First-principles data

| Crystal | Space group | Functional | Anisotropic Eliashberg Tc [K] |
|---|---|---|---|
| CaCu5-type Cu₅La | - | anisotropic Eliashberg theory in PBEsol | 0.5 |
| As₂RhRu | Pmn2₁ | anisotropic Eliashberg theory in PBEsol | 1.0 |
| BaPd | P6₃/mmc | anisotropic Eliashberg theory in PBEsol | 0.0 |
| BCaRu | P4/nmm | anisotropic Eliashberg theory in PBEsol | 0.2 |
| Ag₄CdPt₄ | I4/mmm | anisotropic Eliashberg theory in PBEsol | 0.0 |
| CaRh₆Si₄ | P-6m2 | anisotropic Eliashberg theory in PBEsol | 0.0 |
| H₆RhTh | F-43m | anisotropic Eliashberg theory in PBEsol | 0.0 |
| Ga₃InZn | I4mm | anisotropic Eliashberg theory in PBEsol | 3.8 |
| TiNbRu2 | Fm-3m | anisotropic Eliashberg theory in PBEsol | 18.7 |
| La₆ThY | P4/mmm | anisotropic Eliashberg theory in PBEsol | 9.1 |
| ScHf3Ti2C | R3m | anisotropic Eliashberg theory in PBEsol | 0.7 |
| AlGa₂Li | P4/mmm | anisotropic Eliashberg theory in PBEsol | 1.7 |
| Ti2TaAu | P4/mmm | anisotropic Eliashberg theory in PBEsol | 1.8 |
| LiRh₆Si₄ | P-6m2 | anisotropic Eliashberg theory in PBEsol | 0.0 |
| AlGaLa | P-6m2 | anisotropic Eliashberg theory in PBEsol | 1.1 |
| BeCo₂SiY | P4/mmm | anisotropic Eliashberg theory in PBEsol | 0.0 |